crystal; system; functional; result
gaseous Ru(CO)2(PF3); name: dicarbonyl(trifluorophosphine)ruthenium; ωB97M-V//ωB97X-D3(BJ); "weight of Ru-centered 4d orbitals in the vertical-ionization hole orbital 79 %; weight of Ru-centered 5s orbitals in the vertical-ionization hole orbital 8 %; weight of C-centered 2p orbitals in the vertical-ionization hole orbital 5 %; r.m.s. radius of the orbital that loses an electron on vertical ionisation 1.4 Å"
gaseous Ru(NH2); name: amidoruthenium; ωB97M-V//ωB97X-D3(BJ); "weight of Ru-centered 4d orbitals in the vertical-ionization hole orbital 96 %; r.m.s. radius of the orbital that loses an electron on vertical ionisation 1.1 Å"